We ran r²SCAN+rVV10 on NbReSe2Te2 [P3m1] (remark: doubtful: two programs disagree under rVV10) and found that its net magnetic moment μ is 0.2 μB/atom.
We ran MS1 on ZrTiSi [P4/nmm, no. 129] and found that its density of states within about 0.4 eV of the Fermi energy is 0.788 states/eV per atom.
When NiPtF₆ [R3̄, no. 148] (+1.5% (101̄0) biaxial strain) is calculated with PBEsol+U, the net magnetic moment μ is 0.2 μB/atom. Experiment gives unstrained NiPtF6 (LiSbF6 type, R-3) a saturation moment per atom of 0.136 μB (4.2 K, magnetization vs 1/H).
We ran r2SCAN meta-GGA on LiY2AuO2Te2 [P-4m2] (+0.8% uniaxial strain along [100]) and found that its minimum optical phonon frequency ω_min at the Γ point (imaginary modes negative) is 29.48 cm-1.
When Fr₂CsK₃I₆ [C2/m, no. 12] is calculated with r2SCAN meta-GGA, the static dielectric constant is 5.
When TaRuAl [Cmcm, no. 63] is calculated with DFT (PBEsol), the density of states within about 0.2 eV of the Fermi energy is 0.415 states/eV per atom, the shear modulus (VRH average) is 93.53 GPa, the VRH-averaged elastic modulus E is 245.3 GPa, the Drude plasma energy ħω_p averaged over directions is 3.754 eV, the orientation-averaged ρλ product is 17.00 10⁻¹⁶ Ω m² and the Poisson's ratio (Hill) is 0.311.
When chromium(II) sulfide (CrS) [P6₃/mmc, no. 194] is calculated with r²SCAN+rVV10 (remark: not the ground state), the density of states within about 0.2 eV of the Fermi energy is 0.439 states/eV per atom, the spin polarisation near the Fermi level is 65.29 % and the largest local spin magnetic moment μ_spin is 3.696 μB. In experiments on CrS (monoclinic, C2/c), the ordered moment is 3.4 μB (for Cr, neutron diffraction).
When ordered Mg₀.₅Hg₀.₅O [R3̄m, no. 166] is calculated with PBEsol+D3(BJ), the hole effective mass (harmonic mean over directions) is 1.269 m₀, the second-order elastic constant C11 is 148.9 GPa, the second-order elastic constant C12 is 51.50 GPa, the second-order elastic constant C13 is 58.40 GPa and the second-order elastic constant C33 is 417.5 GPa.
When Na₃UO₄ [I4/mmm, no. 139] is calculated with DFT (PBEsol), the largest local spin magnetic moment μ_spin is 0.776 μB.
We ran rigid-ion Morse (force field) on Ba₂Sr₃CaO₆ [C2/m, no. 12] (remark: doubtful: the cell and its end members may not have kept one structure) and found that its ΔE_mix vs. P4/mmm SrCaO₂ and P4/mmm BaSrO₂ is -1.299 meV/atom.
We ran DFT-LDA on InScO₃ [P6₃/mmc, no. 194] (at the lattice parameters of InGaO₃) and found that its bulk elastic modulus is 268 GPa.
When W₂Ru₂CN [Pm, no. 6] is calculated with r2SCAN meta-GGA, the room-temperature resistivity is 64 micro-ohm cm.
We ran r2SCAN meta-GGA on PdCuSb2 [P-3m1] (on the lattice of PdAuSb2) and found that its density of states within about 0.2 eV of the Fermi energy is 0.374 states/eV per atom, its avg. Fermi velocity vF is 7.687 10⁵ m/s, its Drude plasma energy ħω_p averaged over directions is 5.994 eV, its in-plane Drude plasma frequency is 6.395 eV, its c-axis unscreened plasma energy is 5.098 eV and its orientation-averaged ρλ product is 12.68 10⁻¹⁶ Ω m².
We ran HSE06 hybrid DFT on Ti₂VSi₃ [Amm2, no. 38] (+1.6% (100) biaxial strain) (remark: without LO-TO splitting) and found that its highest optical phonon frequency at Γ is 418 cm-1.
We ran r2SCAN meta-GGA on Ga₇NSb₆ [I4̄m2, no. 119] (at the lattice parameters of Ga₇NAs₆) and found that its minimum optical phonon frequency ω_min at the Γ point (imaginary modes negative) is -36.78 cm-1.
We ran HSE06 hybrid DFT on ZrTi₂CuCd₂ [I4/mmm, no. 139] and found that its net magnetic moment μ is 0.6 μB/atom.